DFT results

We ran SevenNet-0 (machine-learned potential) on the (100) surface of SrAu2Zn2 in I4/mmm (6.3 Å film) and found that its surface energy is 0.64 J/m2.

When neutral Ga on the In site (GaIn) (site 2 of 2) in Sc3In3Ga2N8 in C2/m, monoclinic (48-atom cell, chemical potentials of the pure elements) is calculated with MACE-MPA-0 (machine-learned potential), the formation energy is -0.70 eV.